First-principles data

1. tetragonal AuKLi2O2 (space group I4mm, tetragonal), +1.5% [110] uniaxial strain, lateral dimensions fixed: GGA-PBE strain energy 0.981 meV/atom, σ (uniaxial, tension positive) 1.379 GPa